At the HISS level, substitutional F at the O site in a-InGaZnO with In:Ga:Zn = 1:3:2 (site mean) (remark: a learned potential made the glass; not checked against measurements; a lower hop is often missed; one hop doesn't show how mobile it is; the sites that gave a value needn't be typical) shows a lowest single-hop barrier (charge +1, F moves to another place) of 1.72 eV.
According to HSE06, F_O in amorphous Ga-Zn oxide (Ga:Zn = 5:1) (site mean) (remark: a learned potential made the glass; not checked against measurements; a lower hop is often missed; one hop doesn't show how mobile it is) has a lowest single-hop barrier (charge +1, F moves to another place) of 1.29 eV.
At the HISS level, substitutional Cl at the O site in a-InGaZnO with In:Ga:Zn = 2:1:1 (site mean) (remark: a learned potential made the glass; not checked against measurements; a lower hop is often missed; one hop doesn't show how mobile it is) shows a lowest single-hop barrier (charge +1, Cl moves to another place) of 1.80 eV.
At the HSE06 level, V_O defect in amorphous InGaZnO4 generated with a cooling rate of 270 K/ps (mean for 4 oxygen sites, each surrounded by 1 In, 1 Ga and 1 Zn) (remark: a learned potential made the glass; not checked against measurements) shows a lowest single-hop barrier (charge +2, the vacancy moves) of 0.65 eV.
At the HSE06 (relaxed in HSE06) level, an interstitial N2 molecule in a-InGaZnO of composition In:Ga:Zn = 3:1:2 (mean over sites next to voids) (remark: a learned potential made the glass; not checked against measurements; a lower hop is often missed; one hop doesn't show how mobile it is) shows a lowest single-hop barrier (charge 0, N2 moves to another place) of 1.67 eV.
At the HSE06 level, interstitial H in amorphous In2O3 (in cells of 150 atoms) (mean over sites) (remark: a learned potential made the glass; not checked against measurements; in r2SCAN it would probably ionise first at most sites; a larger cell would probably lower r2SCAN's barrier at most sites) shows a lowest single-hop barrier (charge -1, H moves among the metals) of 0.83 eV.
According to HISS, interstitial H in amorphous In-Al-Zn oxide (In:Al:Zn = 3:1:2) (mean over sites) (remark: a learned potential made the glass; not checked against measurements) has a lowest single-hop barrier (charge +1, the proton moves to another O) of 0.73 eV.
According to DD-PBE0, F_O in amorphous Ga-Zn oxide (Ga:Zn = 1:2) (site mean) (remark: a learned potential made the glass; not checked against measurements; a lower hop is often missed; one hop doesn't show how mobile it is; the sites that gave a value needn't be typical) has a lowest single-hop barrier (charge +1, F moves to another place) of 1.77 eV.
According to HISS, oxygen vacancy (V_O) in amorphous indium gallium zinc oxide with In:Ga:Zn = 1:4:1 (site mean) (remark: a learned potential made the glass; not checked against measurements) has a lowest single-hop barrier (charge +2, the vacancy moves) of 0.72 eV.
According to HSE06, interstitial H in amorphous In-Ga-Zn oxide (In:Ga:Zn = 10:1:1) (mean over 9 sites with 3 In around the hydroxyl's O) (remark: a learned potential made the glass; not checked against measurements) has a lowest single-hop barrier (charge +1, the proton moves to another O) of 0.74 eV.